Formula  Symmetry  System  Functional  Remark  Result
Si9C7  P3m1  on the lattice of Ge9C7  optB88-vdW  -  computed band gap Eg 0.0 eV
Mn2Co2SrO8  R-3  -  PBE+U  -  unit-cell parameter a 5.035 Å; c-axis length 21.70 Å
La2Sc4Sb2S  Cm  -  HSE06 hybrid DFT  doubtful: it includes the strain energy of another functional's geometry  E_f -1.0 eV atom⁻¹
TaNb3AsP3  Cm  -4.5% biaxial strain in the (001) plane, other dimensions held  GGA-PBEsol  -  density of states within about 0.2 eV of the Fermi energy 0.128 states/eV per atom; energy difference ΔE with respect to the unstrained lattice 101.4 meV/atom; average in-plane normal stress (+ tensile, − compressive) -24.70 GPa
BaHfSb2O8  C2/m  -  HSE06 hybrid DFT  -  computed band gap Eg 4.3 eV
WMoRb2Cl12  R-3m  +1.5% biaxial strain parallel to (0001)  r2SCAN meta-GGA  doubtful: the average over energy may be far from the value at the Fermi level itself, and can even change the other way  density of states within about 0.4 eV of the Fermi energy 0.461 states/eV per atom
Ni2Zr3HfGe2Si2  Cm  -  HSE06 hybrid DFT  -  computed band gap Eg 0.0 eV
CuPdLa2Si4  Amm2  -  HSE06 hybrid DFT  doubtful: it includes the strain energy of another functional's geometry  E_f -0.8 eV atom⁻¹
AuNi3C  Pm-3m  in the unit cell of Ni3AuO  PBEsol+DMFT  -  maximum long-time d-shell magnetic moment in the paramagnetic phase 0.213 μB; max. d-shell μ_inst 1.063 μB; effective mass enhancement 1.619
MnAu3Mg  P21/m  on the lattice of MnAu3Al  r2SCAN+rVV10  -  density of states within about 0.2 eV of the Fermi energy 0.343 states/eV per atom; near-EF spin polarization -20.09 %; largest local magnetic moment (spin contribution) 4.219 μB
Ir4ScMg  F-43m  under uniaxial strain of -0.5% in the [111] direction  HSE12s+SOC  -  computed band gap Eg 0.0 eV
ZnCu2SiSSe3  Cm  -  PBEsol+U  -  conduction-band effective mass 0.14 m_0
GaRhGd  P-62m  in the unit cell of LaRhGa  LDA+U+SOC  -  density of states within about 0.2 eV of the Fermi energy 0.736 states/eV per atom; largest local magnetic moment (spin contribution) 6.904 μB; max. abs. orbital moment on a single atom 0.006 μB
Fe4CoNi2  Fmm2  +3% biaxial strain in the (001) plane  PET-OMat-S (machine-learned potential)  -  cell volume per atom 12 Å3/atom
InGa6Sb5As2  R3m  -3% biaxial strain in the (0001) plane  GGA-PBEsol  -  density of states within about 0.4 eV of the Fermi energy 0.047 states/eV per atom; energy difference ΔE with respect to the unstrained lattice 20.46 meV/atom; average in-plane normal stress (+ tensile, − compressive) -4.048 GPa
m-zirconia  -  +6.75% shear deformation between [100] and [010]  HLE17  doubtful  direction-averaged hole mass mh (harmonic mean) 2.503 m_0